Computed values

With LDA, we obtain for rock-salt NaF (space group Fm-3m) a theoretical energy band gap of 6.50 eV. In the lab, it shows a band gap of 11.6 eV (NaCl structure).

With HSE06@PBE, we obtain for Zn4Te3S (space group Cm) (uniaxial strain ∥ [010]: +1%) a theoretical energy band gap of 1.47 eV.

Calculations on CrNbCSi (space group R3m) (-1.6% (0001) biaxial strain) with PBE yield a theoretical energy band gap of 0.00 eV.

With HSE06, we obtain for a sheet of BiSbSe3 (+2.4% in-plane biaxial strain) a theoretical energy band gap of 0.94 eV.